Computed values

Calculations on the Cl_C–Sc_Si complex in 4H-SiC (P6₃mc) (4H polytype, charge 0, on the C site with 4 Si at 1.89 Å and the Si site with 4 C at 1.88 to 1.89 Å, atom: Si with 3 C at 1.85 Å and 2 Si at 2.43 to 2.45 Å, 2.7 Å from the defect) with DFT (r2SCAN) yield a Bader charge of Si (ground state) of 1.94 e and a change in the Bader charge of Si (from the perfect crystal) of -0.79 e. Calculations on N on O's site next to a vacancy of O in Si2N2O (Cmc21) (in its lowest form at each charge) with DD-r2SCAN (remark: the supercell may bias an open shell's anisotropy; not checked against measurements) yield a slope of the formation energy with tensile biaxial strain in the (001) plane (charge 0) of 159 meV/% and a slope of the formation energy with tensile strain under uniaxial stress along [100] (charge 0) of 133 meV/%. With detailed balance with unit sticking on r2SCAN+rVV10//rev-vdW-DF2, we obtain for surface-bound SiCl₃I on silicon-terminated Mo₅Si₃(110) (remark: the same calculation in rev-vdW-DF2 missed its lab check on binding energies) a log10 of the desorption rate constant in s⁻¹ (200 °C) of 10.3, a log10 of the desorption rate constant in s⁻¹ (300 °C) of 11.3 and a log10 of the desorption rate constant in s⁻¹ (400 °C) of 11.9. Calculations on KTaO3 (Pm-3m) (cubic perovskite structure, in tension along [110], other stresses relaxed) with RPBE (remark: past the first instability in r2SCAN) yield a true tensile stress (at 30% tensile strain) of 49.4 GPa, a true tensile stress (at 32.5% tensile strain) of 50.4 GPa, a true tensile stress (at 35% tensile strain) of 50.9 GPa, a true tensile stress (at 37.5% tensile strain) of 50.8 GPa, a true tensile stress (at 40% tensile strain) of 50.3 GPa and a true tensile stress (at 42.5% tensile strain) of 49.7 GPa. With r2SCAN on HSE06 geometries, we obtain for In on Ga's site next to a vacancy of Ga in wurtzite GaN (P63mc) (charge -1, spin 1, about Cs symmetry, nucleus: Ga with 4 N at 1.92 to 1.95 Å, 1.92 Å from the atom with the most spin, mean of 2 alike) (remark: the isotropic part lacks core polarization; in a test radical the isotropic part was over 25% off the all-electron value) an isotropic ⁶⁹Ga hyperfine coupling a of -51.2 MHz and an axial ⁶⁹Ga hyperfine coupling b (A∥ = a + 2b) of 0.55 MHz. With DD-RSH-CAM, we obtain for the Coᵢ defect in Si₂CN₄ (Aea2) (remark: a lower state may be missing; this method missed its lab check on levels) a zero phonon line (electron capture at charge +2) of 3.79 eV, a relaxation energy (electron capture at charge +2) of 0.75 eV, a mean phonon energy (electron capture at charge +2) of 119 meV, a lower bound on the Huang Rhys factor (electron capture at charge +2) of 6.3, a classical barrier to nonradiative capture (electron capture at charge +2) of 3.09 eV and an emission peak if radiative (electron capture at charge +2) of 3.04 eV. Calculations on the Sc_Bi defect in rhombohedral Bi₂Te₃ with hybrid DFT (HSE06) (remark: this method missed its lab check) yield an only stable charge of 0.00 e. Calculations on an O atom (neighbours Ga at 1.76 Å (which has 4 O), Ga at 1.90 Å (4 O), Ga at 2.05 Å (6 O); 3.6 Å from the defect) at an O vacancy with one H 2.3 Å away (charge -1; as H on metal; the missing O was bonded to 3 Ga; the metals nearest to the vacant site are Ga at 1.0 Å, Ga at 1.7 Å, Ga at 3.0 Å, Ga at 3.5 Å and Ga at 3.6 Å) in Ga₂O₃ with an amorphous structure with DFT (r2SCAN) (remark: not checked against measurements; a learned potential made the glass; metals trap two of the electrons; includes a lasting rearrangement of the glass; without the cell's charged background, about 0.2 eV higher per unit of positive charge; with the core hole its sign may differ) yield an initial-state O 1s binding-energy shift (relative to its element's mean in the defect-free film) of -0.73 eV and an initial-state O 1s binding-energy shift (relative to the same atom without the defect) of -1.20 eV. Calculations on interstitial hydrogen near the interface between Al₂O₃ and Si(001) (3.7 Å on the Si side of interface 1, the top Si(001) face under Al₂O₃, coordinated by 2 Si at charge +1 and by 1 Si at charge -1) with TASK (remark: one site in one model; shallow levels aren't counted; its depth differs with its charge) yield a stable charge with the Fermi level at the VBM of Si of 1 e and a stable charge with the Fermi level at the CBM of Si of -1 e. With r2SCAN+rVV10 on r2SCAN geometries, we obtain for the recoil ejection of HfF2 from the surface of reconstructed bare monoclinic HfO₂(001) with O then replaced by 2 F at 2.8 per nm² (outward kick normal to the surface on all of HfF₂ including shared ligands, 4 Hf-O and 2 F-Hf bonds to the surface, Hf 1.21 Å below the highest atom, A = 1.06 nm², T = 0 K) (remark: not checked against measurements; may be of another electronic state than r2SCAN's) a frozen-atom removal energy (to take neutral HfF2 far away with every atom frozen) of 18.21 eV. Calculations on a free-standing (100) film of 6 cation layers cut from antipolar orthorhombic (Pbca) Hf0.5Zr0.5O2 (indexed on a 10.0 × 5.2 × 5.1 Å cell, Hf and Zr in alternate planes, with 2 NH3 taken up on each face per 27 Å² cell) with PBEsol on r2SCAN+rVV10 geometries (remark: not checked against measurements) yield a surface energy (mean of both faces, relative to the crystal and free NH3 at 0 K) of 0.35 J/m2, an energy relative to the bulk monoclinic (P21/c) phase and free NH3 at 0 K of 137.4 meV per cation and an energy of the crystal that it was cut from relative to the bulk monoclinic (P21/c) phase of 40.9 meV per cation. With HSE06 ΔSCF on r2SCAN geometries, we obtain for the nearest metal to an H on metal at an O vacancy holding one H (charge -1; with two electrons trapped on metals) in In-Ga-Zn oxide (amorphous, 4:1:1 metal atomic ratio) (remark: not checked against measurements; a learned potential made the glass; most sites may ionize in a larger cell; some sites aren't minima in HSE06; some sites include a lasting rearrangement of the glass; most sites are probably less stable than at charge +1) a scatter (1σ) of the core-level In 3d binding-energy shift (over 13 sites where that is In) of 0.17 eV. With rev-vdW-DF2, we obtain for an ordered monolayer of the silanetriol C6H3F5O3Si (O-H* + R-Si(OH)3 → O-Si(OH)2R* + H2O, R = pentafluorophenyl) on OH-covered (0001) face of α-Al₂O₃ bearing 15.3 bridging OH groups per square nanometre (remark: this kind of calculation missed its lab check; the silanes aren't cross-linked) a packing density with the lowest energy per molecule (out of 2.56 and 3.41) of 2.56 molecules/nm². With r2SCAN+rVV10, we obtain for the reaction Si-C + HCl → Si-Cl + H-C of one molecule with one Si-C bond in hydrogenated amorphous silicon carbide (SiC:H) with 42% H (modelled as Si40C44H60) (at one 1.95 Å bond picked as typical, with the attacked Si bonded to 1 H and 3 C, and the leaving C to 4 Si at angles of 108°, 109° and 110° to the bond, before the molecule comes) (remark: the glass is a bond-switching model) a Bader charge of the attacked Si of 2.70 e and a Bader charge of the leaving C of -2.62 e. With hybrid DFT (HSE06), we obtain for phosphorus on the silicon site near the HfO₂/silicon(001) interface (8.5 Å into the silicon from its upper (001) interface with HfO₂ (interface 1)) (remark: one site in one model; shallow levels aren't counted) a stable charge across the gap of Si of 1 e. With rev-vdW-DF2//r2SCAN+rVV10, we obtain for OH on the (101) surface of α-cristobalite SiO₂ carrying 4.9 NH₂ groups per nm² (coverage 0.61 per nm², reacted: its O on 1 Si, H2N came loose from the slab, and in the surface 1 Si-N bond opened) (remark: not checked against measurements; the surface is metastable, as it has a lower form; other products may be lower) a reactive adsorption energy from the gas (negative if exothermic) of -1.24 eV.